Computed values

1. Sc3AlGaN5 (Cmcm): PET-OMAD-S (machine-learned potential) volume 10.4 Å³/atom
2. PtPdSn₈ (C222): PET-OMat-S (machine-learned potential) lowest optical phonon at the zone centre (negative if imaginary) 46.11 cm⁻¹